Calculated properties

According to DFT-r2SCAN, rhombohedral perovskite CsGeBr3 has a magnetic moment per atom of 0.00 Bohr magnetons per atom.